First-principles data

trigonal K3Cl2I [P-3m1], (11-20) surface, 11.4-Å-thick slab
functional: DFT (r2SCAN)
E_surf: 0.2 J/m^2

MgSiPAs [Cc], (010) surface, 8.3 Å film
functional: DFT-LDA
remark: doubtful: it includes the strain energy of another functional's geometry
E_surf: 0.9 J/m^2